We ran r2SCAN + SOC on SiAsTe3 in R-3, No. 148 (remark: The undoped crystal's own electrons and holes change the coefficient by 10 μV/K or more up to 10¹⁸ per cm³ at 600 K and up to 10¹⁹ at 900 K, and the second set's often at heavier doping and lower temperature too. Those values hang on the gap, and on giving electrons and holes the same relaxation time. r2SCAN usually makes a gap too narrow. HSE06 gives these bands a gap of 0.89 eV) and found that its intrinsic carrier density at 600 K is 7.1e+16 cm⁻³ and its intrinsic carrier density at 900 K is 1.6e+18 cm⁻³.